Simulation summary

Tl2SrSe2O8 [R-3m]; r²SCAN+rVV10; energy of formation: -1.4 eV per atom
Dy4Sn3O12 [P-1]; DFT-r2SCAN; energy of formation: -3.0 eV per atom
Ni6GaGe2Sb [Cmcm]; DFT-r2SCAN; energy of formation: -0.2 eV per atom
Sr4ON2 [I4/mmm]; DFT-r2SCAN; energy of formation: -1.1 eV per atom
SnWO4 (tin(II) tungstate) [Pnna]; DFT-HSE06; energy of formation: -1.8 eV per atom [experiment: SnWO4 (phase not stated): formation enthalpy -1163 kJ/mol (298 K)]
CsSr2LaRu4Ir4Si4As4 [P4/mmm]; DFT-r2SCAN; energy of formation: -0.8 eV per atom
ordered BeGe0.5Si0.5As2 [Pc]; r²SCAN+rVV10; energy of formation: -0.3 eV per atom
Hg2Ta3Ti4B12 [P-3m1]; DFT (LDA); energy of formation: -0.9 eV per atom
Hf2BaN3 [P6_3/mmc]; DFT-r2SCAN; energy of formation: -1.6 eV per atom
CdSeS [P2_13]; r²SCAN+rVV10; energy of formation: -0.5 eV per atom
Cs2TlAgCl6 [Fm-3m]; r²SCAN+rVV10; energy of formation: -1.6 eV per atom
ZnPSe2S [P-1]; DFT-HSE06; energy of formation: -0.4 eV per atom
Pt4Sb [I4/m]; DFT-PBEsol; energy of formation: -0.1 eV per atom
Ga6Mg3As8 [P3m1]; DFT-r2SCAN; energy of formation: -0.5 eV per atom
Zr3Y6N8F2 [P-1]; r²SCAN+rVV10; energy of formation: -2.2 eV per atom
Sc3Zr3Ni2 [Pmc21]; DFT-r2SCAN; energy of formation: -0.2 eV per atom
AcSCl [Pnma]; r²SCAN+rVV10; energy of formation: -2.7 eV per atom
V7ZnO17 [C2]; r²SCAN+U; energy of formation: -2.3 eV per atom
ordered Cd0.25Zn0.75O [P-43m]; DFT-HSE06; energy of formation: -1.4 eV per atom
alpha-cobalt(II) metavanadate [C2/m]; r²SCAN+U; energy of formation: -2.1 eV per atom
Pd4Ru5V7 [P4mm]; DFT-r2SCAN; energy of formation: -0.2 eV per atom
Fe2Bi2Ca3O9 [Cmc2_1]; DFT-r2SCAN; energy of formation: -2.1 eV per atom
Pb7GdTh8SeCl47 [P1]; r²SCAN+rVV10; energy of formation: -2.2 eV per atom
Ta2WCo3Ga2As [C222]; DFT-r2SCAN; energy of formation: -0.3 eV per atom